Calculated properties

[r²SCAN] monoclinic NpY2Li3S6 (C2/m): max. atomic-sphere spin moment ms = 3.59 Bohr magnetons
[r²SCAN] Cs2RuO4 (Pnma): max. atomic-sphere spin moment ms = 0.79 Bohr magnetons, altermagnetic stabilisation energy, min E_other − min EAM = -1.3 meV per magnetic atom
[r²SCAN] tetragonal RhFeCuS4 (P4_122): max. atomic-sphere spin moment ms = 2.06 Bohr magnetons, average spin splitting within 1 eV below the valence band maximum = 0.034 eV, avg. spin splitting (CBM to CBM + 1 eV) = 0.035 eV, altermagnetic stabilisation energy, min E_other − min EAM = 0.7 meV per magnetic atom
[r²SCAN] orthorhombic FeTa2B2 (Cmmm): max. atomic-sphere spin moment ms = 2.17 Bohr magnetons
[r²SCAN] orthorhombic CmBS3 (Pna2_1): max. atomic-sphere spin moment ms = 6.75 Bohr magnetons, average spin splitting within 1 eV below the valence band maximum = 0.016 eV, avg. spin splitting (CBM to CBM + 1 eV) = 0.009 eV, altermagnetic stabilisation energy, min E_other − min EAM = 0.1 meV per magnetic atom
[r²SCAN] TiNbVMo (F-43m): max. atomic-sphere spin moment ms = 1.86 Bohr magnetons
[r²SCAN] tetragonal TiGdNaO4 (P4/nmm): max. atomic-sphere spin moment ms = 6.84 Bohr magnetons
[r²SCAN] CrSb2 (Pnnm): max. atomic-sphere spin moment ms = 3.09 Bohr magnetons, altermagnetic stabilisation energy, min E_other − min EAM = -115 meV per magnetic atom [measured: ordered moment 1.94 μB (marcasite/loellingite type, for Cr, 4 K, neutron diffraction)]